Simulation summary

## interstitial H in amorphous Ga-Zn-O with an Ga/Zn atomic ratio of 5/1, charge +1 (hydroxyl), O–Ga bond lengths 1.88 and 1.91 Å, H to next O 1.57 Å
r²SCAN results
remark: a learned potential made the glass; this method's wavenumbers just missed their lab check
harmonic O-H stretching frequency: 3030 1/cm
R_O-H: 0.997 Å
Bader charge on H: 0.65 e

## interstitial H in amorphous In-Al-O with an In/Al atomic ratio of 2/1, +1 charge state, OH with O bonded to Al (1.99 Å) and In×2 (2.22/2.35 Å), d(H···O) = 1.52 Å to the next O
r²SCAN results
remark: a learned potential made the glass; this method's wavenumbers just missed their lab check
harmonic O-H stretching frequency: 2703 1/cm
R_O-H: 1.015 Å
Bader charge on H: 0.61 e

## interstitial H in amorphous In-W oxide (In:W = 5:1), charge -1, as a hydroxyl whose O is bonded to In at 2.15 Å, In at 2.29 Å, In at 2.53 Å, with the next O 2.04 Å from H
r²SCAN results
remark: a learned potential made the glass; this method's wavenumbers just missed their lab check
harmonic O-H stretching frequency: 3586 1/cm
R_O-H: 0.975 Å
Bader charge on H: 0.61 e

## interstitial H in amorphous In-Si-O with an In/Si atomic ratio of 5/1, charge -1 (hydroxyl), O–In bond lengths 2.09 and 2.16 Å, H to next O 1.83 Å
r²SCAN results
remark: a learned potential made the glass; this method's wavenumbers just missed their lab check
harmonic O-H stretching frequency: 3499 1/cm
R_O-H: 0.977 Å
Bader charge on H: 0.61 e

## interstitial H in amorphous In-Sn oxide (In:Sn = 9:1), charge +1, as a hydroxyl whose O is bonded to In at 2.13 Å, In at 2.27 Å, In at 2.41 Å, with the next O 1.84 Å from H
r²SCAN results
remark: a learned potential made the glass; this method's wavenumbers just missed their lab check
harmonic O-H stretching frequency: 3438 1/cm
R_O-H: 0.981 Å
Bader charge on H: 0.59 e